| Compound | Theory | Interfacial energy [J/m²] |
|---|---|---|
| Mo3Si/InAs(100) Schottky junction | r²SCAN | 1.70 |
| Au2Bi/AlP(001) Schottky junction | r²SCAN | 0.56 |
| PtGe/c-BN(001) Schottky junction | r²SCAN | 4.62 |
| TaS2/4H-SiC(0001) Schottky junction | r²SCAN | 1.47 |
| Nb2AlC on N-terminated diamond(001) | r²SCAN | 1.26 |
| Nb3Pt/3C-SiC(100) Schottky junction | r²SCAN | 1.99 |
| Pd/GaSb(110) Schottky junction | r²SCAN | -2.07 |
| ScSb on 6H-SiC(000-1) | r²SCAN | 2.12 |
| NbCr2/GaN(10-10) Schottky junction | r²SCAN | 1.20 |
| YIn3/6H-SiC(000-1) Schottky junction | r²SCAN | 1.55 |
| PtSi/Si(100) Schottky junction, with W segregated at the interface | r²SCAN | 1.00 |
| ScSi/O-terminated diamond(100) Schottky junction | r²SCAN | -5.95 |
| Cu/3C-SiC(100) Schottky junction | r²SCAN | 1.52 |
| TaNi3/c-BN(110) Schottky junction | r²SCAN | 3.77 |
| VRh3 on 6H-SiC(000-1) | r²SCAN | 0.55 |
| La3In/β-Ga2O3(001) Schottky junction | r²SCAN | -4.77 |
| Ca2N/β-Ga2O3(100) Schottky junction | r²SCAN | -2.89 |
| VPt2/ZnO(10-10) Schottky junction | r²SCAN | 1.35 |
| V3Si/Si(100) Schottky junction, with Se segregated at the interface | r²SCAN | 1.05 |
| Pt3Pb/SiGe(110) Schottky junction | r²SCAN | -2.64 |
| TiSi2/Si(100) Schottky junction, with Sr segregated at the interface | r²SCAN | 1.41 |
| Ti2Ga/InAlAs2(001) Schottky junction | r²SCAN | 0.21 |
| MoIr3/4H-SiC(000-1) Schottky junction | r²SCAN | 0.64 |
| Nb on InAlP2(110) | r²SCAN | -0.62 |